Computed values

According to hybrid DFT (HSE06), argyrodite-type Ag7TaS6 (Pc, No. 7) has a calculated least direct gap of 1.69 eV, a calculated band gap with spin-orbit coupling of 1.68 eV and a calculated least direct gap with spin-orbit coupling of 1.69 eV. At the r²SCAN+rVV10 level, monoclinic C6H8N2O (P21/c, No. 14) shows a calculated least direct gap of 3.44 eV. At the hybrid DFT (HSE06) level, trigonal CaYPuO6 (P-31c, No. 163) shows a calculated least direct gap of 3.21 eV. At the hybrid DFT (HSE06) level, Na2SnGeP2 (P3m1) shows a calculated least direct gap of 1.57 eV, a calculated band gap with spin-orbit coupling of 1.02 eV and a calculated least direct gap with spin-orbit coupling of 1.56 eV. At the hybrid DFT (HSE06) level, monoclinic C15H8BrCl2FO (Pc, No. 7) shows a calculated least direct gap of 3.33 eV and a calculated band gap with spin-orbit coupling of 3.29 eV. According to hybrid DFT (HSE06), rhombohedral Li2SeI6 (R-3, No. 148) has a calculated least direct gap of 2.31 eV, a calculated band gap with spin-orbit coupling of 1.97 eV and a calculated least direct gap with spin-orbit coupling of 2.03 eV. According to hybrid DFT (HSE06), monoclinic Tl2AgPaTe4 (P2/m, No. 10) has a calculated least direct gap of 0.99 eV, a calculated band gap with spin-orbit coupling of 0.69 eV and a calculated least direct gap with spin-orbit coupling of 0.81 eV. At the hybrid DFT (HSE06) level, monoclinic MnH2S2 (C2/m, No. 12) shows a calculated least direct gap of 1.27 eV. At the hybrid DFT (HSE06) level, NbVS4 (Cmm2) shows a calculated least direct gap of 1.12 eV. At the hybrid DFT (HSE06) level, TaTe2Cl2 (C2/m) shows a calculated least direct gap of 0.61 eV, a calculated band gap with spin-orbit coupling of 0.60 eV and a calculated least direct gap with spin-orbit coupling of 0.65 eV. At the hybrid DFT (HSE06) level, monoclinic AgPO2F2 (C2/c, No. 15) shows a calculated least direct gap of 3.60 eV and a calculated band gap with spin-orbit coupling of 3.54 eV. According to DFT (r2SCAN), orthorhombic Pr2Sm2O4Se3 (Amm2, No. 38) (remark: 4f levels left out) has a calculated least direct gap of 1.77 eV. At the GW (G₀W₀@r²SCAN) level, rhombohedral Al2(CN2)3 (R-3c, No. 167) shows a calculated least direct gap of 5.58 eV, a quasiparticle weight at valence top of 0.80 and a quasiparticle weight at conduction bottom of 0.83. According to hybrid DFT (HSE06), 2H-AuAlO2 (P63/mmc) has a calculated least direct gap of 2.64 eV, a calculated band gap with spin-orbit coupling of 1.71 eV and a calculated least direct gap with spin-orbit coupling of 2.35 eV. According to hybrid DFT (HSE06), monoclinic LiVO2F2 (P21/m, No. 11) has a calculated least direct gap of 3.99 eV and a calculated band gap with spin-orbit coupling of 3.53 eV. According to hybrid DFT (HSE06), triclinic LiNp5S8 (P1, No. 1) has a calculated least direct gap of 1.72 eV.